Computed values

DFT (r2SCAN) gives Sr2PdAgN (strontium palladium silver nitride) [P4/mmm] a volume of 22.5 Å³ per atom.

CHGNet 0.3.0 (machine-learned potential) gives B4Ca2Co4NO [Cmmm] a volume of 10.6 Å³ per atom.